Calculated properties

volume diffusion of chlorine in copper
functional: RPBE+D4
remark: the same calculation in r2SCAN missed its lab check
relative energy of substitutional Cl, referenced to the most stable Cl state there: 0.00 eV
ΔE(Cl_Cu–V_Cu) vs. the lowest-energy Cl configuration there: 0.91 eV

volume diffusion of chlorine in tungsten
functional: PBEsol
remark: the same calculation in r2SCAN missed its lab check
relative energy of substitutional Cl, referenced to the most stable Cl state there: 0.00 eV
ΔE(Cl_W–V_W) vs. the lowest-energy Cl configuration there: 1.98 eV
Cl interstitial(cy) energy relative to the Cl ground-state configuration there: 3.94 eV

Cl diffusion in bulk hcp Ru
functional: RPBE
remark: the same calculation in r2SCAN missed its lab check
relative energy of substitutional Cl, referenced to the most stable Cl state there: 0.00 eV
ΔE(Cl_Ru–V_Ru) vs. the lowest-energy Cl configuration there: 1.21 eV
Cl interstitial(cy) energy relative to the Cl ground-state configuration there: 3.00 eV

Cl diffusion along the coincidence interface of Cu(111) with two sheets of graphene, matched at 12:13 surface cells, rotated by 16.1°, graphene strained by -1.5% and -1.5%
functional: rev-vdW-DF2
remark: the same calculation in r2SCAN missed its lab check; an idealized interface
relative energy of substitutional Cl, referenced to the most stable Cl state there: 0.00 eV
ΔE(Cl_Cu–V_Cu) vs. the lowest-energy Cl configuration there: 0.30 eV
Cl interstitial(cy) energy relative to the Cl ground-state configuration there: 0.34 eV

transgranular (lattice) diffusion of Cl in fcc Au
functional: PBEsol
remark: the same calculation in r2SCAN missed its lab check
relative energy of substitutional Cl, referenced to the most stable Cl state there: 0.00 eV
ΔE(Cl_Au–V_Au) vs. the lowest-energy Cl configuration there: 0.00 eV

Cl diffusion along the Σ9 (114)[1-10] symmetric tilt grain boundary in fcc Rh
functional: RPBE
remark: the same calculation in r2SCAN missed its lab check
relative energy of substitutional Cl, referenced to the most stable Cl state there: 0.00 eV
ΔE(Cl_Rh–V_Rh) vs. the lowest-energy Cl configuration there: 0.40 eV
Cl interstitial(cy) energy relative to the Cl ground-state configuration there: 0.89 eV